Simulation summary

compound	space group	system	functional	remark	result
tetragonal Sr8AuAs5	I-4, no. 82	neutral Sr monovacancy (VSr) (site 2 of 2), 28-atom cell	HSE06	-	calculated widest gap near the Fermi level 1.174 eV; calculated gap between filled and empty levels 0.000 eV
tetragonal Y5Bi4S	I4/m, no. 87	(001) face, 6.1 Å film	MVS	doubtful	density of states within about 0.2 eV of the Fermi level 0.358 states/eV per atom
Ba6SiGeO2	I-42m	-	MACE-MPA-0 (machine-learned potential)	-	highest zone-centre vibration of the computed cell 270.0 cm⁻¹
tetragonal ZrIr2In	I4/mmm, no. 139	(100) face, 6.4 Å film	PBEsol	-	work function 4.28 eV
orthorhombic Ag2S3	Fdd2, no. 43	(100) face, 12.0 Å film	PBEsol	-	surface energy 0.46 J/m²
orthorhombic FeCoAl2	Pmma, no. 51	Sn dopant on an Al site (SnAl) (next to 2 Co and 6 Fe), 1 in 16	r²SCAN	doubtful: the cells may be in different spin or electronic states, so their differences needn't come from the stated change	density of states within about 0.4 eV of the Fermi level 0.455 states/eV per atom; spin polarisation near the Fermi level -10.40 %; net spin moment of the cell 0.281 μB; largest spin moment on one atom 2.158 μB
triclinic In3Ga5Se4S4	P1, no. 1	neutral Se monovacancy (VSe) (site 1 of 4), 32-atom cell, from the pure elements	r2SCAN+D3(BJ)	-	formation energy 2.29 eV
TaV2Ru	F-43m	(110) surface, 4.3 Å film	r²SCAN	-	surface energy 2.73 J/m²